- stannite Ag2CdGeSe4 in I-42m, (103) surface, ending in Se over Ge, from the bulk band edges: HSE06 ionisation energy 5.83 eV
- orthorhombic Li₂Tm₃Ge₃ (lithium thulium germanide) in Cmcm, (130) facet, outermost layer 2 Li, subsurface Tm₂Ge₂: r2SCAN outward relaxation of surface Li atoms relative to the slab center 0.17 Å
- SrCu2O2 in I41/amd, F on O's site, in the growth that favours it most: r2SCAN with HSE06 band edges energy of defect formation with the Fermi level at the gap centre 2.71 eV
- hexagonal YAl₃C₃ (yttrium aluminum carbide) in P6₃/mmc, (0001) facet, outermost layer a half-occupied layer of Y, subsurface C: r2SCAN outward relaxation of surface Y atoms relative to the slab center -0.38 Å
- orthorhombic TiLa₂O₅, O monovacancy, Wyckoff 4c, x = 0.26, y = 0.25, z = 0.38: r2SCAN with HSE06 band edges (remark: further charges may be stable) free-to-bound emission linewidth at 300 K (hole capture in charge state +1) 0.69 eV
- 14H-silicon carbide, (101̄0) facet, outermost layer SiC (out of Si₅C₅), subsurface Si₃C₃ (out of Si₅C₅) and Si₄C₄ and, on the other side, outermost layer Si₂C₂ (out of Si₅C₅), subsurface Si₄C₄ (out of Si₅C₅) and Si₄C₄: r2SCAN mean E_surf 3.76 J/m2, mean direction-averaged surface stress (tensile positive) -0.9 N/m [experiment: SiC (hexagonal, P63mc): mean surface energy = 3 J/m²]
- rhombohedral Sc₂InS (scandium indium sulfide) in R3̄m, neutral In monovacancy, In-rich conditions: r2SCAN formation energy before relaxation 2.36 eV
- monoclinic Cd₂K₃SbO₆ in C2/m, In on the Cd site, at the defect's most favorable μ limit: r2SCAN with HSE06 band edges (remark: further charges may be stable) energy of defect formation with the Fermi level at the gap centre -0.77 eV
- rhombohedral Mg₃Rh₄Sb (magnesium rhodium antimonide) in R3̄m, (112̄0) facet, outermost layer Mg₃Rh₄Sb, subsurface Mg₃Rh₄Sb: r2SCAN outward relaxation of surface Mg atoms relative to the slab center 0.10 Å, outward relaxation of surface Rh atoms relative to the slab center -0.14 Å, outward relaxation of surface Sb atoms relative to the slab center 0.10 Å
- hexagonal vanadium disilicide, (101̄1) facet, outermost layer a half-occupied layer of Si, subsurface Si: r2SCAN vacuum work function 4.72 eV [experiment: VSi2 (P6222): work function = 3.2 eV (298 K)]
- monoclinic HfGe₂O₆ in C2/c, interstitial O: HSE06 (remark: further charges may be stable) ε(2+/1+) − E_v 1.56 eV, E_c − ε(2+/1+) 4.40 eV, ε(1+/0) − E_v 1.62 eV, E_c − ε(1+/0) 4.34 eV, ε(0/2-) − E_v 3.39 eV, E_c − ε(0/2-) 2.58 eV
- orthorhombic Y₃ScO₆ (yttrium scandium oxide) in Cmc2₁, O monovacancy, 8b (0.16 0.01 0.27), allowed μ_i giving the lowest defect E_form: r2SCAN with HSE06 band edges energy of defect formation with the Fermi level at the gap centre -1.84 eV